Simulation summary

Compound & Symmetry & Method & Direction-averaged plasma frequency [eV] \\
\hline
In2Zr4N & I4_1/amd, no. 141 & r2SCAN, from the Fermi surface & 1.90 \\